Calculated properties

[rVV10] MgCaP2Se6 (space group R3), sheet, 3 layers: cleaving energy = 0.33 J m-2
[r2SCAN+D3(BJ)] GaHgTeI (space group P3m1), sheet, 1 layer: cleaving energy = 0.24 J m-2
[r2SCAN+D3(BJ)] SbTeBr (space group P3m1), sheet, 5 layers: cleaving energy = 0.43 J m-2
[r2SCAN+D3(BJ)] Pt2SnSe6 (space group P-31m), sheet, 1 layer: cleaving energy = 0.31 J m-2
[HSE06+D3] GaInSe2 (space group Imm2), sheet, 1 layer: cleaving energy = 0.20 J m-2
[rVV10] SnWS2Se2 (space group Cm), sheet, 1 layer: cleaving energy = 0.42 J m-2
[r2SCAN+D3(BJ)] TiS2I2 (space group P-1), sheet, 1 layer: cleaving energy = 0.24 J m-2
[HSE06+D3] PtSe2 (space group R-3m), sheet, 3 layers: cleaving energy = 0.31 J m-2
[r2SCAN+D3(BJ)] Ga5InTe3Se3 (space group Cm), sheet, 2 layers: cleaving energy = 0.29 J m-2
[r2SCAN+D3(BJ)] ThLi2Br6 (space group P-31m), sheet, 1 layer: cleaving energy = 0.18 J m-2
[rev-vdW-DF2] 1T-TiS2 (space group P-3m1), sheet, 3 layers: cleaving energy = 0.40 J m-2
[BEEF-vdW] ZrBrCl (space group R3m), sheet, 4 layers: cleaving energy = 0.23 J m-2